DFT results

Compound; Functional; Cu-I distance in the transition state (breaking bond) [Å]; I-Al distance in the transition state (forming bond) [Å]; Magnitude of the transition state's imaginary frequency (rigid slab) [cm-1]; Net Bader charge on the adsorbate in the transition state [e]; Zero-point correction to the forward barrier [eV]
reaction CuI* + Al* → AlI* + Cu* on Al/Cu-terminated θ-CuAl2(101); rev-vdW-DF2; 3.11; 2.81; 29; -0.79; -0.01